DFT results

Formula	Symmetry	Case	Functional	Remark	Result
CdHgTe2	P3m1	-	AM05	doubtful: the gap is so narrow that the bands may be crossed or inverted	computed energy band gap 0.09 eV
BiSbSe2Te	-	two-dimensional crystal	WC	doubtful	EA 4.86 eV
Al3InO6	Pc, monoclinic	-	PBEsol	-	average electron effective mass 0.34 m₀
Bi3SbO2S4	-	sheet	r²SCAN	-	mixing energy relative to isostructural Sb2OS2 and Bi2OS2 sheets -23.09 meV per atom
Mn2O7V2	C2/m, monoclinic	-	PET-OMat-S (machine-learned potential)	-	bulk modulus 97 GPa
(110)-oriented CO4Si surface	C2221, orthorhombic	9.0 Å thick film	r²SCAN	-	ionisation energy 9.46 eV
MoO6W	Pm, monoclinic	-	rev-vdW-DF2	-	volume 12.7 Å³ per atom
O4TiZr	I-4m2, tetragonal	Sb_Ti, 1 out of 5	PBE	-	M_tot per cell 0.999 μ_B; largest single-site spin moment (m_max) 0.199 μ_B
(010)-oriented AlIn2P3 surface	Imm2, orthorhombic	18.2 Å thick film	LAK	-	ionisation energy 5.70 eV
GaS	R-3m, rhombohedral	Pb_Ga, 1 out of 14	LDA	-	M_tot per cell 0.998 μ_B; largest single-site spin moment (m_max) 0.281 μ_B
Nb5S2Se2	C2/m, monoclinic	-	WC	doubtful: it includes the strain energy of another functional's geometry	E_f -0.89 eV/atom
IIn	-	(001)-cut slab, thickness of about 12 Å, with substitution of the outermost In by K	HSEsol	-	computed energy band gap 2.58 eV